Computed values

triclinic C<sub>4</sub>H<sub>9</sub>NaO<sub>7</sub> [P-1] / r2SCAN and r2SCAN+rVV10 / frequency of the highest polar LO mode 3663 cm^-1